Computed values

Ba$_{3}$Al$_{2}$Si$_{3}$ [P$\bar{6}$2m, hexagonal], temperature: 800; PET-MAD, by classical dynamics at 300 K; α$_{L}$(300 K) from MD with a universal MLIP: 12.9 ppm/K
Ni$_{5}$Al$_{6}$O$_{14}$ [C2/m, monoclinic], temperature: 1600; PET-OMat, by classical dynamics at 300 K; α$_{L}$(300 K) from MD with a universal MLIP: 11.0 ppm/K